RhCl2 adsorbed on Al/Rh-terminated RhAl(110) precovered with 4.9 I per nm², 1.01 nm² cell; rev-vdW-DF2; shortest interfacial Rh–Al bond, adsorbate Rh to surface Al 2.49 angstrom; shortest Rh(adsorbate)–Rh(surface) bond length 2.93 angstrom; shortest interfacial Cl–Al bond, adsorbate Cl to surface Al 2.33 angstrom; shortest interfacial Cl–Rh bond, adsorbate Cl to surface Rh 2.51 angstrom; maximum Rh–Cl bond distance in the adsorbate 2.36 angstrom